{"compound": "SiBr4 adsorbed on bare Cu(111)", "system": "coverage 1.14 per nm², intact", "method": "r2SCAN+rVV10", "remark": "at best metastable, as a reacted form is lower in r2SCAN+rVV10", "net atoms-in-molecules (Bader) charge on the adsorbate [e]": -0.02, "adsorbate-induced work-function shift, Δφ [eV]": -0.74}
{"compound": "c-CH(Si)CHCHCHCH adsorbed on HfSi(210) with Si termination (cell axes b < c < a)", "method": "rev-vdW-DF2", "net QTAIM charge on the adsorbate [e]": -0.55, "ΔΦ (after minus before adsorption) at one adsorbate per 1.07 nm² [eV]": -0.38, "highest harmonic wavenumber of the adsorbate [cm^-1]": 3140}
{"compound": "CH₃C(CH₂)CH₂/Ru(101̄1)", "method": "rev-vdW-DF2", "net QTAIM charge on the adsorbate [e]": -0.43, "ΔΦ (after minus before adsorption) at one adsorbate per 0.93 nm² [eV]": -0.92, "highest harmonic wavenumber of the adsorbate [cm^-1]": 3022}
{"compound": "adsorbed H atom on C-precovered Mo(110), C precoverage 11.6 × 10¹⁴ cm⁻²", "system": "A = 1.12 nm²", "method": "rev-vdW-DF2", "remark": "the surface itself rearranges; the layer has a lower arrangement that the search missed; the search may have missed a lower arrangement of the layer; may include a further rebuilding of the surface", "net QTAIM charge on the adsorbate [e]": -0.41, "ΔWF on adsorption [eV]": 0.03, "highest harmonic wavenumber of the adsorbate [cm^-1]": 1318}
{"compound": "AlMe2Cl adsorbed on bare monoclinic ZrO2(-111)", "system": "coverage 0.75 per nm², intact", "method": "r2SCAN+rVV10", "net atoms-in-molecules (Bader) charge on the adsorbate [e]": 0.10, "vacuum-level change caused by the adsorbate [eV]": 0.20}
{"compound": "Br* on clean W(110)", "system": "θ = 0.88 nm⁻²", "method": "r2SCAN+rVV10", "net atoms-in-molecules (Bader) charge on the adsorbate [e]": -0.53, "adsorbate-induced work-function shift, Δφ [eV]": -0.22, "absolute Hirshfeld spin moment of the adsorbate [Bohr magnetons]": 0.00}
{"compound": "SiClF₂* on TiSi₂(131) (C54 phase, Si/Ti termination, cell with a < b < c)", "method": "rev-vdW-DF2", "net QTAIM charge on the adsorbate [e]": -0.72, "ΔΦ (after minus before adsorption) at one adsorbate per 1.11 nm² [eV]": 0.67, "highest harmonic wavenumber of the adsorbate [cm^-1]": 793}
{"compound": "Ir(111) with adsorbed cyclo-C(C)CHCHCHCH", "method": "rev-vdW-DF2", "net QTAIM charge on the adsorbate [e]": -0.43, "ΔΦ (after minus before adsorption) at one adsorbate per 1.03 nm² [eV]": -1.00, "highest harmonic wavenumber of the adsorbate [cm^-1]": 3103}
{"compound": "CH₃CH(CH₃)NC/Ni(111)", "method": "rev-vdW-DF2", "net QTAIM charge on the adsorbate [e]": -0.25, "ΔΦ (after minus before adsorption) at one adsorbate per 0.85 nm² [eV]": -0.92, "highest harmonic wavenumber of the adsorbate [cm^-1]": 3025}
{"compound": "CCHCHC(CH)CHC adsorbed on Rh(111)", "method": "rev-vdW-DF2", "net QTAIM charge on the adsorbate [e]": -0.83, "ΔΦ (after minus before adsorption) at one adsorbate per 1.01 nm² [eV]": -0.82, "highest harmonic wavenumber of the adsorbate [cm^-1]": 3055}
{"compound": "SiH2(NEt2)2 adsorbed on hydroxylated anatase TiO2(001), with 4.7 terminal OH per nm²", "system": "coverage 0.39 × 10¹⁴ cm⁻², molecular state", "method": "r2SCAN+rVV10", "remark": "the real surface's reconstruction is left out; at best metastable, as a reacted form is lower in r2SCAN+rVV10", "net atoms-in-molecules (Bader) charge on the adsorbate [e]": 0.05, "vacuum-level change caused by the adsorbate [eV]": -0.20}
{"compound": "HfCp2Cl2 adsorbed on bare β-Mo2N(001)", "system": "coverage 0.69 × 10¹⁴ cm⁻², molecular state", "method": "r2SCAN+rVV10", "remark": "the surface is metastable, as it has a lower form; at best metastable, as a reacted form is lower in r2SCAN+rVV10", "net atoms-in-molecules (Bader) charge on the adsorbate [e]": -0.57, "adsorbate-induced work-function shift, Δφ [eV]": -0.72}
{"compound": "HfCl₄ adsorption complex on O-terminated TiN(111), with the O overlayer continuing the N sublattice at 1 ML and one third of its atoms bonded to H", "system": "coverage 1.08 × 10¹⁴ cm⁻², molecular state", "method": "r2SCAN+rVV10", "remark": "an idealized termination", "net atoms-in-molecules (Bader) charge on the adsorbate [e]": -0.06, "adsorbate-induced work-function shift, Δφ [eV]": 2.08}
{"compound": "AlMe3 adsorbed on AlN(10-10), with one OH on each top Al and one H on each top N", "system": "coverage 1.08 × 10¹⁴ cm⁻², molecular state", "method": "r2SCAN+rVV10", "remark": "the surface is metastable, as it has a lower form", "net atoms-in-molecules (Bader) charge on the adsorbate [e]": 0.02, "vacuum-level change caused by the adsorbate [eV]": 0.83}
{"compound": "atomic O adsorbed on Sc/Si-terminated ScSi(010) (axes c < a < b)", "method": "rev-vdW-DF2", "remark": "the program warned about an electronic state", "net QTAIM charge on the adsorbate [e]": -1.22, "ΔΦ (after minus before adsorption) at one adsorbate per 1.16 nm² [eV]": 0.41, "highest harmonic wavenumber of the adsorbate [cm^-1]": 492}
{"compound": "TiF₂ adsorbed on the Al-terminated Al₃Ti(110) surface", "method": "rev-vdW-DF2", "net QTAIM charge on the adsorbate [e]": -0.70, "ΔΦ (after minus before adsorption) at one adsorbate per 1.4 nm² [eV]": -0.06, "highest harmonic wavenumber of the adsorbate [cm^-1]": 504}